compound, space group, functional, result
CaV2O6, C2/m, r2SCAN+U, ε_inf 3.73; lowest optical phonon frequency ω_opt(Γ) 114 cm⁻¹; highest optical phonon frequency for q → 0 including the nonanalytic term 1052 cm⁻¹; wavenumber of the lowest infrared-active vibration 125 cm⁻¹; zero-frequency birefringence 1.399
Ba2GdCu3O6, P4/mmm, "HSE06, on the structure from r2SCAN+U", ε_inf 4.61
Ag2Al2Te3Se, C2, HSEsol, ε_inf 7.01; lowest optical phonon frequency ω_opt(Γ) 34 cm⁻¹; highest optical phonon frequency for q → 0 including the nonanalytic term 360 cm⁻¹
ordered Hg0.25Zn0.75Te, Pmn2_1, r2SCAN, ε_inf 8.55
ZnBeO2, Pna2_1, r2SCANh, ε_inf 3.40; lowest optical phonon frequency ω_opt(Γ) 130 cm⁻¹; highest optical phonon frequency for q → 0 including the nonanalytic term 931 cm⁻¹
LaAuO2, R-3m, HSE06, ε_inf 4.38; lowest optical phonon frequency ω_opt(Γ) 85 cm⁻¹; highest optical phonon frequency for q → 0 including the nonanalytic term 653 cm⁻¹
PbGa2O4, Ama2, r2SCANh, ε_inf 3.70; lowest optical phonon frequency ω_opt(Γ) 38 cm⁻¹; highest optical phonon frequency for q → 0 including the nonanalytic term 811 cm⁻¹
wurtzstannite Cu2CdGeS4, -, r2SCANh, ε_inf 6.81; lowest optical phonon frequency ω_opt(Γ) 50 cm⁻¹; highest optical phonon frequency for q → 0 including the nonanalytic term 411 cm⁻¹
Zn2HfO4, P4_122, HSE06, ε_inf 3.85; lowest optical phonon frequency ω_opt(Γ) 60 cm⁻¹; highest optical phonon frequency for q → 0 including the nonanalytic term 692 cm⁻¹
Sc6IrO12, R-3, "HSE06, on the structure from r2SCAN", ε_inf 5.24
K3YF6, P2_1/c, r2SCAN0, ε_inf 1.87; lowest optical phonon frequency ω_opt(Γ) 37 cm⁻¹; highest optical phonon frequency for q → 0 including the nonanalytic term 480 cm⁻¹
CaAl2O4, P21/c, r2SCAN, ε_inf 2.81; lowest optical phonon frequency 75 cm⁻¹; highest optical phonon frequency for q → 0 including the nonanalytic term 934 cm⁻¹; inverse effective dielectric constant (1/ε_∞ − 1/ε_0) 0.249
pseudowollastonite-type SrSiO3, -, r2SCANh, ε_inf 2.57; lowest optical phonon frequency ω_opt(Γ) 90 cm⁻¹; highest optical phonon frequency for q → 0 including the nonanalytic term 1162 cm⁻¹
BaTeO3, P2_1/m, B3LYP, ε_inf 3.33; lowest optical phonon frequency ω_opt(Γ) 30 cm⁻¹; highest optical phonon frequency for q → 0 including the nonanalytic term 754 cm⁻¹
CrVO4-type InPO4, -, B3LYP, ε_inf 2.94; lowest optical phonon frequency ω_opt(Γ) 90 cm⁻¹; highest optical phonon frequency for q → 0 including the nonanalytic term 1191 cm⁻¹
ErBO3, C2/c, r2SCANh, ε_inf 3.23; lowest optical phonon frequency ω_opt(Γ) 86 cm⁻¹; highest optical phonon frequency for q → 0 including the nonanalytic term 1238 cm⁻¹
Zn2GaO2N, Cmc2_1, r2SCANh, ε_inf 4.36; lowest optical phonon frequency ω_opt(Γ) 109 cm⁻¹; highest optical phonon frequency for q → 0 including the nonanalytic term 755 cm⁻¹
Ga2Te3, Cc, r2SCAN, ε_inf 9.63; lowest optical phonon frequency ω_opt(Γ) 41 cm⁻¹; highest optical phonon frequency for q → 0 including the nonanalytic term 240 cm⁻¹
Na2Sc(CO3)(PO4), P2_1/m, PBE0, ε_inf 2.36; lowest optical phonon frequency ω_opt(Γ) 39 cm⁻¹; highest optical phonon frequency for q → 0 including the nonanalytic term 1749 cm⁻¹
YVO4, I4_1/amd, r2SCAN, ε_inf 3.96; lowest optical phonon frequency ω_opt(Γ) 92 cm⁻¹; highest optical phonon frequency for q → 0 including the nonanalytic term 967 cm⁻¹; average polar-mode frequency ⟨ω⟩ 246 cm⁻¹
Cu2CdSiTe2S2, Fmm2, HSE06, ε_inf 7.34; lowest optical phonon frequency ω_opt(Γ) 45 cm⁻¹; highest optical phonon frequency for q → 0 including the nonanalytic term 486 cm⁻¹
CuGaTeS, Cc, HSEsol, ε_inf 8.18; lowest optical phonon frequency ω_opt(Γ) 69 cm⁻¹; highest optical phonon frequency for q → 0 including the nonanalytic term 369 cm⁻¹
RaSrTi2O6, I4mm, HSE06, ε_inf 4.77; lowest optical phonon frequency ω_opt(Γ) -66 cm⁻¹; highest optical phonon frequency for q → 0 including the nonanalytic term 815 cm⁻¹
BaAg(SO4)2, C2/m, "HSE06, on the structure from r2SCAN", ε_inf 3.02